r2SCAN run on bixbyite yttrium oxide, substitutional aluminum impurity at the yttrium site paired with a substitutional hafnium impurity at the yttrium site, charge +1, on the Y site with 6 O at 2.25 to 2.33 Å and the Y site with 6 O at 2.28 Å finished: Bader charge of Y (one atom 4.6 Å from the defect's centre) = 2.20 e